Calculated properties

CCSD(T)//ωB97X-D3(BJ) predicts that the gas-phase dissociative electron attachment e⁻ + VCl3(NHMe) → VCl3 + NHMe⁻ (remark: not checked against measurements; some of this molecule's thresholds have a large triples correction) has a thermodynamic threshold energy at 0 K of 2.73 eV.
ωB97M-V//ωB97X-D3(BJ) predicts that the gas-phase dissociative electron attachment e⁻ + Ni(dmae)2 → Ni(dmae)⁻ + dmae (dmae: 2-dimethylaminoethoxo) (remark: not checked against measurements; a ground state's spin is unsure) has a thermodynamic threshold energy at 0 K of 4.22 eV.
PBE0-D3(BJ)//ωB97X-D3(BJ) gives loss of neutral TaF4 on electron ionization of gaseous TaF4(NiPr2) to leave a rearranged NiPr2⁺ cation and 2 free electrons (remark: not checked against measurements) a thermodynamic threshold energy at 0 K of 8.34 eV.
B2GP-PLYP-D3(BJ)//ωB97X-D3(BJ) gives the gas-phase DEA pathway of Mn(CF3)(CO)4 with Mn(CF3)(CO)3⁻ as the ionic fragment and CO as the neutral fragment (remark: not checked against measurements; the double hybrid and the other functionals disagree; spin-contaminated) a thermodynamic threshold energy at 0 K of 0.23 eV.
B2GP-PLYP-D3(BJ)//ωB97X-D3(BJ) gives e + MoF5(NiPr2) → NiPr2 + MoF5+ + 2e (dissociative ionization, gas phase) (remark: not checked against measurements) a thermodynamic threshold energy at 0 K of 12.36 eV.
r²SCAN-D4//ωB97X-D3(BJ) gives the gas-phase ion-pair formation e⁻ + AsMe2(NEtMe) → AsMe2⁻ + NEtMe⁺ (rearranged) + e⁻ (remark: not checked against measurements) a thermodynamic threshold energy at 0 K of 6.92 eV.
B2GP-PLYP-D3(BJ)//ωB97X-D3(BJ) gives the gas-phase dissociative electron attachment e⁻ + Se(NEt2)(OH) → Se(OH) + NEt2⁻ (remark: not checked against measurements) a thermodynamic threshold energy at 0 K of 1.57 eV.
CCSD(T)//ωB97X-D3(BJ) predicts that the gas-phase dissociative ionization e⁻ + Te(NEt2)(OH) → Te(NEt2)⁺ + OH + 2 e⁻ (remark: not checked against measurements; a ground state's spin is unsure) has a thermodynamic threshold energy at 0 K of 9.98 eV.
ωB97M-V//ωB97X-D3(BJ) predicts that the gas-phase dissociative ionization e⁻ + Zr(SiH3)(NMe2)3 → Zr(SiH3)(NMe2)2 + NMe2⁺ (rearranged) + 2 e⁻ (remark: not checked against measurements) has a thermodynamic threshold energy at 0 K of 9.80 eV.
CCSD(T)//ωB97X-D3(BJ) predicts that the gas-phase dissociative ionization e⁻ + GaMe2(iBu) → GaMe(iBu)⁺ + CH3 + 2 e⁻ (remark: not checked against measurements) has a thermodynamic threshold energy at 0 K of 8.95 eV.
CCSD(T)//ωB97X-D3(BJ) predicts that the gas-phase dissociative ionization e⁻ + IrCp(N2) → Ir(N2) + Cp⁺ + 2 e⁻ (remark: not checked against measurements) has a thermodynamic threshold energy at 0 K of 11.96 eV.
PBE0-D3(BJ)//ωB97X-D3(BJ) predicts that the gas-phase ion-pair formation e⁻ + Fe(CO)3(thf) → Fe(CO)3⁻ + THF⁺ + e⁻ (thf: tetrahydrofuran) (remark: not checked against measurements; a ground state's spin is unsure) has a thermodynamic threshold energy at 0 K of 8.49 eV.
ωB97M-V//ωB97X-D3(BJ) gives the gas-phase dissociative ionization e⁻ + SbH2(NHtBu) → SbH(NHtBu)⁺ + H + 2 e⁻ (remark: not checked against measurements) a thermodynamic threshold energy at 0 K of 9.38 eV.
r²SCAN-D4//ωB97X-D3(BJ) gives the gas-phase dissociative electron attachment e⁻ + Hf(OMe)4(py) → Hf(OMe)3(py)⁻ (rearranged) + OCH3 (py: pyridine) (remark: not checked against measurements) a thermodynamic threshold energy at 0 K of 3.28 eV.
PBE0-D3(BJ)//ωB97X-D3(BJ) predicts that the gas-phase dissociative ionization e⁻ + ZnH(NMe2) → ZnH + NMe2⁺ (rearranged) + 2 e⁻ (remark: not checked against measurements) has a thermodynamic threshold energy at 0 K of 8.68 eV.
CCSD(T)//ωB97X-D3(BJ) gives the gas-phase dissociative ionization e⁻ + LaH(NMe2)2 → La(NMe2)2⁺ + H + 2 e⁻ (remark: not checked against measurements) a thermodynamic threshold energy at 0 K of 7.48 eV.